Calculated properties

[r2SCAN molecular dynamics] H-terminated Si(100)-(2×1) (one H per dimer atom), recoil ejection of SiH from the surface, kick 25° from the outward normal at a random open azimuth to the group SiH as a whole, which has 3 Si-Si bonds to the surface and whose Si lies 1.39 Å below the highest atom, 1.18 nm² cell at 0 K, one trajectory after a recoil of 9.44 eV: largest slab-atom displacement at the moment the ejected SiH comes clear = 1.86 Å